DFT results

Task: estimate the r²SCAN result for Cu GB diffusion in fcc Rh (along the Σ3(112)[1-10] STGB) (remark: this method missed its lab check).
Answer: energy of the segregated solute minus that at its most stable site in bulk Rh -0.14 eV

Q: What does r²SCAN give for S diffusion along the coincidence interface of Rh(111) with N-terminated wurtzite AlN(000-1) (4:3 heterointerface supercell, azimuthal angle 30°, misfit strain of -0.1% and -0.1% accommodated in AlN) (remark: this method missed its lab check; an idealized interface; may depend on the cell's width)?
A: The energy of the segregated solute minus that at its most stable site in bulk Rh is -1.76 eV.